DFT results

Compound, Symmetry, Theory, Conduction-band effective mass [m0]
YNbNi2Sn2, #31, r2SCAN meta-GGA, 0.74